Simulation summary

amorphous InGaZnO4, O atom (bonded to 1 In, 2 Ga and 1 Zn at 1.96 to 2.29 Å), non-defective cell, melt-quench realization 4 by HSE06 on r²SCAN geometries (remark: such values missed their lab check; a learned potential made the glass; the sign means little, as η is near 1) → ¹⁷O C_Q -2.08 MHz